Computed values

Task: estimate the r2SCAN result for an O vacancy near the interface of ZrO2/SiO2 on Si(001) (1.7 Å into the amorphous SiO2 from interface 3, the second interface of SiO2 with ZrO2, at a site bonded to 2 Si) (remark: one site in one model; shallow levels aren't counted).
Answer: equilibrium charge state for any Fermi level position in the Si gap 0.00 e

Q: What does HSE06 on r2SCAN+rVV10 geometries give for wurtzite Al0.75Sc0.25N with C on 2.08% of the anion sites and O on 2.08% of the anion sites (stress-free, one quasi-random Al36Sc12CN46O cell) (remark: this method missed its lab check)?
A: The calculated energy band gap (counting any defect levels) is 3.9 eV.

Task: estimate the ωB97M-V/SMD//B3LYP-D4 result for H₃PO₄-assisted hydrolysis of the Ge–Si bond in the SiGe cluster model GeH₂(OH)-SiH₃ in aqueous solution (3 additional explicit water molecules, 1 M etchant, direct pathway without adduct formation) (remark: this method missed its lab check).
Answer: E_el(reactant complex) − E_el(separated reactants) -36.4 kJ/mol, electronic energy of the first transition state relative to the separated reactants (Ge-O forms, Ge-Si breaks and H transfer) 122.4 kJ/mol, ΔE_el(INT, bond cleaved, new group on the central atom) vs. separated reactants 108.6 kJ/mol, electronic energy of the second saddle point (3 H transferred) relative to the separated-reactant asymptote 116.2 kJ/mol and electronic energy of the post-reactive complex measured from the reactants at infinite separation -57.2 kJ/mol

Task: estimate the optB88-vdW//rev-vdW-DF2 result for the reaction Ta(CH3NCH2)(N(CH3)2)4* → Ta(N(CH3)2)4* + CH3NCH2* on N-terminated ε-TaN(10-11) (remark: this method puts whole depositions too far uphill).
Answer: Δ_rE for separately adsorbed species -2.34 eV